Computed values

r²SCAN run on melt-quenched amorphous InGaZnO₄ (quench rate 270 K/ps), O atom (neighbours Zn at 2.00 Å (which has 4 O), In at 2.04 Å (5 O), Ga at 2.04 Å (5 O), In at 2.33 Å (5 O); 2.92 Å from the defect) at an O vacancy (charge 0; the missing O was bonded to 2 In and 2 Zn; nearest metals Zn at 1.7 Å, In at 1.9 Å, In at 2.1 Å, Zn at 2.6 Å and Zn at 3.2 Å) (remark: such values missed their lab check; a learned potential made the glass) finished: oxygen-17 quadrupolar coupling C_Q = -2.89 MHz, asymmetry ηQ of the quadrupole coupling tensor = 0.51